Calculations on ReHfSi (P$\bar{6}$2m) with r2SCAN yield a cell volume per atom of 15.7 Å^3/atom.
Calculations on Mo$_{3}$N$_{4}$ (R$\bar{3}$m) with r2SCAN+rVV10 yield a magnetic moment of 0.00 μB/atom.
Calculations on La$_{4}$O$_{4}$TeSe (P$\bar{3}$m1) with r2SCAN yield a theoretical density of 6.32 g/cm³, an energy above the convex hull of competing phases of 57 meV per atom and a cohesive energy of 6.48 eV per atom.
Calculations on AlNdO$_{3}$ perovskite (R$\bar{3}$c) with r2SCAN yield a theoretical density of 6.87 g/cm³ and an energy above the convex hull of competing phases of -74 meV per atom. In the lab, AlNdO3 (R-3c) shows a density of 7030 kg/m³.
With r2SCAN, we obtain for SnAl$_{3}$MgN$_{5}$(100) surface (P2$_{1}$) a surface energy σ of 1.97 J/m².
Calculations on Ti$_{3}$HfC$_{3}$N (Pm) with r2SCAN yield a B$_{0}$ of 264 GPa.
Calculations on Zn8Al8BiAs7S8 (R3m) with r2SCANh yield a magnetic moment of 0.00 μB/atom.
With derived from HSE06, and from the study of self-trapping (r2SCAN, with the carrier's self-interaction removed), with any spin-orbit correction, we obtain for Na$_{12}$V$_{4}$O$_{17}$ (P1) a calculated E$_{g}$ (incl. any SOC shift) − STH level depth of 2.17 eV.